PBE0-D3(BJ)/SMD//B3LYP-D4 gives the reaction producing Al(OH)2(NH2)(H2O) plus AlFCl(OH)(H2O) from Al(OH)2(NHAlF(OH)(H2O))(H2O) and HCl in aqueous medium (in pure water, 1 M undissociated molecules, continuum solvation only) (remark: checked against only a few measurements) a Gibbs energy of reaction at 25 °C of -64.2 kJ/mol. DLPNO-CCSD(T)/CBS//B3LYP-D4 plus ωB97M-V/SMD solvation gives the conversion of Si(OH)3(OS(O)2(OH)) and H2O2 into H2SO4 and Si(OH)3(OOH) in water (in pure water, 1 M undissociated molecules, continuum solvation only) (remark: checked against only a few measurements) a Gibbs energy of reaction at 25 °C of 9.7 kJ/mol. LC-ωPBE-D3(BJ)/SMD//B3LYP-D4 predicts that the aqueous reaction H3PO4 + H4O7Si4 (SMILES O[Si]12O[SiH]3O[SiH](O[SiH](O3)O1)O2) → H7O11PSi4 (SMILES O=P(O)(O)O[Si]1(O)O[SiH]2O[SiH](O)O[SiH](O2)O1) (in pure water, 1 M undissociated molecules, continuum solvation only) (remark: checked against only a few measurements) has a Gibbs energy of reaction at 25 °C of -52.5 kJ/mol. ωB97M-V/SMD//B3LYP-D4 gives the aqueous reaction S(O)2(OH)(OOH) + H16Si10 (SMILES [SiH2]1[SiH]2[SiH2][SiH]3[SiH2][SiH]1[SiH2][SiH]([SiH2]2)[SiH2]3) → H2SO4 + H16OSi10 (SMILES O[Si]12[SiH2][SiH]3[SiH2][SiH]([SiH2][SiH]([SiH2]3)[SiH2]1)[SiH2]2) (in pure water, 1 M undissociated molecules, continuum solvation only) (remark: checked against only a few measurements) a Gibbs energy of reaction at 25 °C of -417.1 kJ/mol and an electronic energy of reaction of -423.6 kJ/mol. ωB97M-V/C-PCM//B3LYP-D4 predicts that the aqueous reaction H2O2 + Sc(OH)2(NHScF(OH)(H2O))(H2O) → ScF(OH)(OOH)(H2O) + Sc(OH)2(NH2)(H2O) (undissociated molecules at 1 mol/L in pure water, no explicit solvent) (remark: checked against only a few measurements) has a Gibbs energy of reaction at 25 °C of -62.6 kJ/mol. LC-ωPBE-D3(BJ)/SMD//B3LYP-D4 predicts that the aqueous reaction HOOCCOOH + Al(OH)2(NHAl(OH)2(H2O))(H2O) → Al(OH)2(OC(O)(C(O)(OH)))(H2O) + Al(OH)2(NH2)(H2O) (in pure water, 1 M undissociated molecules, continuum solvation only) (remark: checked against only a few measurements) has a Gibbs energy of reaction at 25 °C of -53.4 kJ/mol. r2SCAN-D4/SMD//B3LYP-D4 gives the aqueous reaction H2O2 + H16Ge10 (SMILES [GeH2]1[GeH]2[GeH2][GeH]3[GeH2][GeH]1[GeH2][GeH]([GeH2]2)[GeH2]3) → H2O + H16Ge10O (SMILES [O]1[GeH2][GeH]2[GeH2][GeH]3[GeH2][GeH]1[GeH2][GeH]([GeH2]2)[GeH2]3) (in pure water, 1 M undissociated molecules, continuum solvation only) (remark: checked against only a few measurements) a Gibbs energy of reaction at 25 °C of -321.6 kJ/mol. ωB97M-V/C-PCM//B3LYP-D4 gives the aqueous-phase reaction between HCl and Sn(OH)3(OSnF(OH)2) producing SnFCl(OH)2 and Sn(OH)4 (in pure water, 1 M undissociated molecules, continuum solvation only) (remark: checked against only a few measurements) a Gibbs energy of reaction at 25 °C of -54.0 kJ/mol. ωB97M-V/C-PCM//B3LYP-D4 gives the conversion of HF and Cd(OH)(SH)(H2O)2 to H2S and CdF(OH)(H2O)2 in an aqueous medium (in pure water, 1 M undissociated molecules, continuum solvation only) (remark: checked against only a few measurements) a Gibbs energy of reaction at 25 °C of 28.2 kJ/mol. ωB97M-V/C-PCM//B3LYP-D4 gives the aqueous reaction CH3C(O)OOH + SiH3(OH) → CH3COOH + SiH2(OH)2 (undissociated molecules at 1 mol/L in pure water, no explicit solvent) (remark: checked against only a few measurements) a Gibbs energy of reaction at 25 °C of -440.5 kJ/mol.